Task: estimate the PBE+D3(BJ) result for delafossite CuInO2 (R-3m) (+1% biaxial strain in the (10-10) plane) (remark: doubtful: the gap is so narrow that the bands may be inverted).
Answer: electron effective mass 0.47 m_e

Task: estimate the GGA-PBE result for MgZn3O4 (Pmm2) (+0.75% biaxial strain in the (001) plane).
Answer: electron effective mass 0.20 m_e

Q: What does revTPSS give for monoclinic Sc$_2$GeHfO$_7$ (#8) (+2% equibiaxial strain in (001), other strain components zero) (remark: doubtful)?
A: The electron effective mass is 1.55 m_e.

Task: estimate the GGA-PBE result for trigonal copper aluminum gallium oxide (Cu$_2$AlGaO$_4$) (#164).
Answer: electron effective mass 0.52 m_e

Task: estimate the GGA-PBE result for trigonal scandium indium nitride (Sc$_2$InN$_3$) (#164) (pressure: 3 GPa).
Answer: electron effective mass 0.52 m_e

Task: estimate the GGA-PBE result for tetragonal lead hafnium titanium oxide (Pb$_2$HfTiO$_6$) (#123) (remark: doubtful).
Answer: electron effective mass 0.75 m_e

Q: What does MS2 give for a sheet of SnSSe?
A: The electron effective mass is 0.35 m_e.

Q: What does GGA-PBEsol give for rhombohedral lanthanum aluminate (under biaxial strain of +3% in the (11$\bar{2}$0) plane)?
A: The electron effective mass is 0.57 m_e.

Q: What does GLLB-SC give for triclinic Mg$_4$Sn$_2$SiGeN$_8$ (#1)?
A: The electron effective mass is 0.27 m_e.

Task: estimate the GGA-PBE result for trigonal PbZnSSe (#156).
Answer: electron effective mass 0.42 m_e

Task: estimate the GGA-PBE result for rhombohedral aluminum gallium zinc oxide (AlGaZnO$_4$) (#160).
Answer: electron effective mass 0.25 m_e

Q: What does GGA-PBEsol give for Al6As2PSb3 (Cm) (+1.5% shear strain between [100] and [010])?
A: The electron effective mass is 0.11 m_e.

Q: What does r²SCAN give for tetragonal lithium vanadium niobium oxide (Li$_2$VNbO$_6$) (#83) (remark: doubtful)?
A: The electron effective mass is 0.54 m_e.

Q: What does GGA-PBEsol give for a sheet of tin diselenide?
A: The electron effective mass is 0.31 m_e.

Task: estimate the GGA-PBEsol result for HT-lithium cobalt oxide.
Answer: electron effective mass 1.53 m_e

Q: What does r²SCAN give for rhombohedral ordered CdS$_{0.5}$Se$_{0.5}$ (#160) (under biaxial strain of +1.5% in the (0001) plane)?
A: The electron effective mass is 0.11 m_e.

Task: estimate the LDA result for alpha-cristobalite SiO2 (P41212) (+3% biaxial strain in the (110) plane, other dimensions held).
Answer: electron effective mass 0.55 m_e
In the lab, SiO2 (amorphous) shows an electron mass of 0.5 m_e (film, tunnelling effective mass, thermally grown thin oxide, Fowler-Nordheim tunnelling).

Task: estimate the AM05 result for In2Si2O7 (C2/m) (+2.25% biaxial strain in the (100) plane).
Answer: electron effective mass 0.34 m_e

Q: What does r2SCAN+D3(BJ) give for monoclinic mercurous sulfate (#13) (under biaxial strain of -3% in the (001) plane)?
A: The electron effective mass is 0.40 m_e.

Q: What does GFN1-xTB (tight binding) give for rhombohedral HfGeSi$_4$N$_8$ (#160)?
A: The electron effective mass is 1.32 m_e.

Task: estimate the SCAN result for Na4PtPdF12 (R-3m).
Answer: electron effective mass 2.76 m_e

Task: estimate the GGA-PBE result for GeSi2N4 (Pm) (+0.75% biaxial strain in the (100) plane).
Answer: electron effective mass 0.39 m_e

Q: What does LDA give for rutile SnO2 (P42/mnm)?
A: The electron effective mass is 0.21 m_e.
In experiments on it, the electron mass is 0.3 m_e (density-of-states).

Task: estimate the LDA result for monoclinic GaB$_3$N$_3$As (#8) (pressure: 4 GPa).
Answer: electron effective mass 0.63 m_e